TiCl4 adsorbed on a full inhibitor layer of aniline (bound by aniline + OH* → C6H6N* + H2O; 2.7 per nm²), less one molecule per cell, on amorphous TiO2 with 4.1 OH per nm² (1.46 nm² cell) was studied in r²SCAN+rVV10 (remark: one patch of a glass that a learned potential made), where its shortest distance from the molecule's Cl to the surface's Ti equals 2.56 Å, its shortest titanium–nitrogen distance, from the molecule to an inhibitor equals 2.18 Å, its shortest distance from the molecule's Ti to the surface's O equals 2.03 Å, its h(Ti) of the precursor above the uppermost heavy atom of the unperturbed layer equals -2.6 Å and its adsorbate net charge from Bader analysis equals -0.19 e.

Within r²SCAN+rVV10, HfCl4 adsorbed on a full inhibitor layer of 3-hexyne (bound by hexyne → C6H9* + H*; 2.6 per nm²), less one molecule per cell, on clean C54-TiSi$_2$(001) surface (1.57 nm² cell) (remark: the slab has a lower form) is found to have a shortest distance from the molecule's Cl to the surface's Ti of 2.42 Å, a shortest distance from the molecule's Hf to the surface's Si of 2.73 Å, a h(Hf) of the precursor above the uppermost heavy atom of the unperturbed layer of -1.2 Å and an adsorbate net charge from Bader analysis of -0.62 e.

TiCl4 adsorbed on a full inhibitor layer of bis(dimethylamino)dimethylsilane (bound by SiMe2(NMe2)2 → SiC4H12N* + C2H6N*; 1.1 per nm²) on bare TiN(100) surface (1.78 nm² cell) was studied in r²SCAN+rVV10, where its shortest distance from the molecule's Cl to the surface's Ti equals 2.44 Å, its shortest distance from the molecule's Ti to the surface's N equals 2.10 Å, its shortest titanium–nitrogen distance, from the molecule to an inhibitor equals 2.09 Å, its h(Ti) of the precursor above the uppermost heavy atom of the unperturbed layer equals -0.7 Å and its adsorbate net charge from Bader analysis equals -0.83 e.